DFT results

Formula, System, Theory, Remark, Mean reaction energy per molecule [eV], re-adsorption reaction energy of the least strongly bound molecule [eV]
amorphous HfO2 with no terminating surface groups, "full inhibitor layer of aniline (bound by aniline → C6H6N* + H*), 1.19 nm² surface unit cell, packing density 1.7 molecules/nm²", optB88-vdW//r2SCAN+rVV10, r2SCAN+rVV10 missed its lab check on layers' densities and losses; one patch of a glass that a learned potential made, -1.96, -2.32
pristine Cu(111), "full inhibitor layer of 1,3-diisopropylimidazol-2-ylidene (bound by IiPr → IiPr*), 1.48 nm² surface unit cell, packing density 1.3 molecules/nm²", rev-vdW-DF2//r2SCAN+rVV10, r2SCAN+rVV10 missed its lab check on layers' densities and losses, -1.89, -1.83
pristine Ru(0001), "full inhibitor layer of ethanethiol (bound by EtSH → C2H5S* + ½ H2), 1.57 nm² surface unit cell, packing density 6.3 molecules/nm²", r2SCAN+rVV10, this method missed its lab check on layers' densities and losses, -2.17, -1.29
amorphous SiO2 surface bearing 4.1 OH groups per nm², "full inhibitor layer of CF3C2H4SH (bound by CF3C2H4SH + OH* → C3H4SF3* + H2O), 1.45 nm² surface unit cell, packing density 3.4 molecules/nm²", optB88-vdW//r2SCAN+rVV10, r2SCAN+rVV10 missed its lab check on layers' densities and losses; one patch of a glass that a learned potential made; the full layer is unfavourable at 200 °C and 100 Pa; the slab has a lower form; this layer may not form, 0.26, 0.29
a-Si3N4 with 4.3 NH2/nm² and 4.3 NH/nm², "full inhibitor layer of pinacolborane (bound by HBpin + H* → BC6H12O2* + H2), 1.16 nm² surface unit cell, packing density 1.7 molecules/nm²", rev-vdW-DF2//r2SCAN+rVV10, r2SCAN+rVV10 missed its lab check on layers' densities and losses; one patch of a glass that a learned potential made; the slab has a lower form, -1.19, -1.21
amorphous Al2O3 surface bearing 7.2 OH groups per nm², "full inhibitor layer of ethanethiol (bound by EtSH + OH* → C2H5S* + H2O), 1.11 nm² surface unit cell, packing density 4.5 molecules/nm²", r2SCAN+rVV10, this method missed its lab check on layers' densities and losses; one patch of a glass that a learned potential made; the full layer is unfavourable at 200 °C and 100 Pa; the slab has a lower form, 0.22, 0.13
pristine W(110), "full inhibitor layer of ethanol (bound by EtOH → C2H5O* + ½ H2), 1.48 nm² surface unit cell, packing density 6.7 molecules/nm²", r2SCAN+rVV10, this method missed its lab check on layers' densities and losses, -1.44, -1.05
bare TiN(100) slab, "full inhibitor layer of bis(dimethylamino)dimethylsilane (bound by SiMe2(NMe2)2 → SiC4H12N* + C2H6N*), 1.78 nm² surface unit cell, packing density 1.1 molecules/nm²", optB88-vdW//r2SCAN+rVV10, r2SCAN+rVV10 missed its lab check on layers' densities and losses, -1.48, -1.55